{"compound": "TbScGe", "system": "film with its surfaces parallel to the (001) planes, about 8 Å thick, with Y for the outermost Tb", "method": "PBEsol", "remark": "doubtful", "density of states within about 0.2 eV of the Fermi level [states/eV per atom]": 1.546}
{"compound": "rhombohedral Rh3In4", "space_group": "R-3m, no. 166", "method": "SCAN+rVV10", "density of states within about 0.2 eV of the Fermi level [states/eV per atom]": 0.475}
{"compound": "cubic Hf2MnRh(110) surface", "space_group": "Fm-3m, no. 225", "system": "6.7 Å film", "method": "EV93", "density of states within about 0.2 eV of the Fermi level [states/eV per atom]": 0.906, "spin polarisation near the Fermi level [%]": -37.66, "largest spin moment on one atom [μB]": 2.786}
{"compound": "Ni3Te2Se4", "space_group": "C2/m", "system": "(110) surface, 3.6 Å film", "method": "PBEsol", "remark": "doubtful: the average over energy may be far from the value at the Fermi level itself, and can even change the other way", "density of states within about 0.2 eV of the Fermi level [states/eV per atom]": 0.607}
{"compound": "cubic MgYNiCu(110) surface", "space_group": "F-43m, no. 216", "system": "11.4 Å film", "method": "PBEsol", "density of states within about 0.2 eV of the Fermi level [states/eV per atom]": 0.709}
{"compound": "orthorhombic CrIr2Rh", "space_group": "Ama2, no. 40", "method": "r2SCAN", "density of states within about 0.2 eV of the Fermi level [states/eV per atom]": 0.890, "spin polarisation near the Fermi level [%]": 24.48, "largest spin moment on one atom [μB]": 2.369}
{"compound": "CaRu2As2", "space_group": "I4/mmm", "system": "(100) surface, 6.2 Å film", "method": "r2SCAN", "density of states within about 0.2 eV of the Fermi level [states/eV per atom]": 0.579}
{"compound": "trigonal TaWN", "space_group": "P31m, no. 157", "method": "MS-PBEl", "density of states within about 0.2 eV of the Fermi level [states/eV per atom]": 0.477}
{"compound": "rhombohedral La2Sc(10-10) surface", "space_group": "R32, no. 155", "system": "7.1 Å film", "method": "r2SCAN", "density of states within about 0.2 eV of the Fermi level [states/eV per atom]": 1.620}
{"compound": "tetragonal V3Cr2Ru(101) surface", "space_group": "P4/mmm, no. 123", "system": "11.0 Å film", "method": "PBEsol", "density of states within about 0.2 eV of the Fermi level [states/eV per atom]": 0.960}
{"compound": "monoclinic Au4Ag", "space_group": "C2/m, no. 12", "method": "r²SCAN+SOC", "density of states within about 0.2 eV of the Fermi level [states/eV per atom]": 0.263}
{"compound": "orthorhombic Ti5Cr(100) surface", "space_group": "Cmmm, no. 65", "system": "6.7 Å film", "method": "r2SCAN", "density of states within about 0.2 eV of the Fermi level [states/eV per atom]": 1.692}
{"compound": "tetragonal Zr2VSi2", "space_group": "P4/mbm, no. 127", "method": "r2SCAN", "density of states within about 0.2 eV of the Fermi level [states/eV per atom]": 0.519}
{"compound": "monoclinic Sc2Ni2Si(010) surface", "space_group": "C2/c, no. 15", "system": "7.5 Å film", "method": "PBEsol", "density of states within about 0.2 eV of the Fermi level [states/eV per atom]": 0.802}
{"compound": "orthorhombic Pd3Se2", "space_group": "Cmcm, no. 63", "method": "LDA", "density of states within about 0.2 eV of the Fermi level [states/eV per atom]": 0.637}
{"compound": "tetragonal CaPb(101) surface", "space_group": "P4/mmm, no. 123", "system": "11.2 Å film", "method": "r²SCAN+rVV10", "remark": "doubtful", "density of states within about 0.2 eV of the Fermi level [states/eV per atom]": 0.527}
{"compound": "K2NiF4-type Cs2AgF4(100) surface", "space_group": "I4/mmm, no. 139", "system": "11.1 Å film", "method": "r2SCAN", "density of states within about 0.2 eV of the Fermi level [states/eV per atom]": 0.400}
{"compound": "tetragonal Mn5ZnGa2(100) surface", "space_group": "I4/mmm, no. 139", "system": "9.4 Å film", "method": "HSE12", "density of states within about 0.2 eV of the Fermi level [states/eV per atom]": 0.315, "spin polarisation near the Fermi level [%]": -9.95, "largest spin moment on one atom [μB]": 4.099}
{"compound": "monoclinic Mn2Pd6Ag", "space_group": "C2/m, no. 12", "method": "r²SCAN+rVV10", "remark": "not the ground state", "density of states within about 0.2 eV of the Fermi level [states/eV per atom]": 0.464, "spin polarisation near the Fermi level [%]": -20.59, "largest spin moment on one atom [μB]": 4.326}
{"compound": "hexagonal Sc3Zn4Si2", "space_group": "P-62m, no. 189", "method": "HSE06", "density of states within about 0.2 eV of the Fermi level [states/eV per atom]": 0.278}
{"compound": "tetragonal Y3AuZn2", "space_group": "P4/mmm, no. 123", "method": "r2SCAN", "density of states within about 0.2 eV of the Fermi level [states/eV per atom]": 0.680}
{"compound": "HfRu2Si2", "space_group": "I4/mmm", "system": "(100) surface, 8.1 Å film", "method": "r2SCAN", "density of states within about 0.2 eV of the Fermi level [states/eV per atom]": 0.506}
{"compound": "hexagonal ScPt3Al2(10-10) surface", "space_group": "P63/mmc, no. 194", "system": "3.7 Å film", "method": "HSE06", "density of states within about 0.2 eV of the Fermi level [states/eV per atom]": 0.477}
{"compound": "hexagonal YbPt2B(11-20) surface", "space_group": "P6222, no. 180", "system": "3.6 Å film", "method": "v2-sregTM", "remark": "doubtful", "density of states within about 0.2 eV of the Fermi level [states/eV per atom]": 0.346}
{"compound": "SrPd2Sb2", "system": "film with its surfaces parallel to the (100) planes, about 14 Å thick, with Pt for the outermost Pd", "method": "r2SCAN", "density of states within about 0.2 eV of the Fermi level [states/eV per atom]": 0.465}
{"compound": "tetragonal CoNi4(110) surface", "space_group": "I4/m, no. 87", "system": "11.6 Å film", "method": "PBEsol", "density of states within about 0.2 eV of the Fermi level [states/eV per atom]": 1.380, "spin polarisation near the Fermi level [%]": -77.79, "largest spin moment on one atom [μB]": 1.778}
{"compound": "rhombohedral LaYP2", "space_group": "R-3m, no. 166", "method": "HSE06", "density of states within about 0.2 eV of the Fermi level [states/eV per atom]": 0.034}
{"compound": "RuO2", "space_group": "P42/mnm", "system": "(100) surface, 4.5 Å film", "method": "LDA", "density of states within about 0.2 eV of the Fermi level [states/eV per atom]": 0.961}
{"compound": "tetragonal Y3Pd2", "space_group": "P4/mbm, no. 127", "method": "HISS", "density of states within about 0.2 eV of the Fermi level [states/eV per atom]": 0.579}
{"compound": "Ti2NbRh3", "space_group": "P4/mmm", "system": "(110) surface, 8.2 Å film", "method": "HSEsol+SOC", "density of states within about 0.2 eV of the Fermi level [states/eV per atom]": 0.596}
{"compound": "monoclinic Hf4ZrC2N3(100) surface", "space_group": "C2/m, no. 12", "system": "18.6 Å film", "method": "r2SCAN", "density of states within about 0.2 eV of the Fermi level [states/eV per atom]": 0.221}
{"compound": "trigonal PdAuSb2(10-10) surface", "space_group": "P-3m1, no. 164", "system": "3.7 Å film", "method": "LDA+SOC", "density of states within about 0.2 eV of the Fermi level [states/eV per atom]": 0.211}